DFT results

With rev-vdW-DF2, we obtain for CH$_{3}$C(C)CCH$_{2}$(ads) → CH$_{3}$CC(ads) + CH$_{2}$C(ads) on Ru(0001) (remark: not checked against measurements) a reaction energy for separately adsorbed reactants and products of -0.16 eV.